Calculated properties

When a Fe atom (in FeHS; bonded to S, and to 2 O of the surface) of the adsorbed product of the step O-Fe(C5H5)* + H2S → O-Fe(SH)* + CpH (earlier: FeCp2 binds at O-H and loses Cp as CpH) on α-cristobalite SiO2(101) slab with single (Q3) silanols at a coverage of 4.9 nm⁻² (adsorbate coverage of 0.61 per nm²) is calculated with r2SCAN+rVV10 (remark: the product may have lower forms), the bond length Fe-S is 2.24 Å, the shortest bond length Fe-O (to the surface) is 1.82 Å, the longest bond length Fe-O (to the surface) is 2.08 Å and the height above the adsorbate-free surface's top heavy atom is 0.5 Å.